Crystal & Symmetry & Case & Theory & Remark & Maximum zone-center phonon frequency (no LO-TO splitting) [cm⁻¹] \\
\hline
monoclinic C$_4$H$_{10}$F$_4$GeS$_2$ & P2$_1$/c, no. 14 & pressurized to 3 GPa & r²SCAN+D3(BJ) & without LO-TO splitting & 3212 \\
cubic TiRhCoCu & F$\bar{4}$3m, no. 216 & - & DFT (PBEsol) & without LO-TO splitting & 223 \\
tetragonal Ru$_2$RhAl & P4/mmm, no. 123 & - & DFT (PBEsol) & without LO-TO splitting & 308 \\
tetragonal Ba$_2$Fe$_2$OSe$_2$H$_2$ & I4/mmm, no. 139 & - & DFT (PBEsol) & without LO-TO splitting & 883 \\
rhombohedral Ta$_5$W$_2$ & R$\bar{3}$m, no. 166 & - & DFT (PBEsol) & without LO-TO splitting & 187 \\
trigonal Mn$_2$Rh$_3$Ge & P$\bar{3}$m1, no. 164 & - & rVV10 & without LO-TO splitting & 245 \\
YRu2Cd3 & P6/mmm & - & PET-OMat-S (machine-learned potential) & without LO-TO splitting & 253 \\
tetragonal LaRu$_2$Zn$_2$C & P4/mmm, no. 123 & - & HSE06 hybrid DFT & without LO-TO splitting & 458 \\